Os3Pd4 (space group C2/m) / r2SCAN / formation energy 0.21 eV atom⁻¹
PbCu2SiTe4 (space group I222) / B1WC (remark: doubtful) / computed direct band gap 0.879 eV / median of the optical transition energies 3.695 eV
Ag8CuIn3 (space group P3m1) / HSE06 / computed band gap Eg 0.00 eV
La3Cu2Zn4 (space group C2/m) / r2SCAN+D3(BJ)-ATM / volume per atom 21.5 Å³ per atom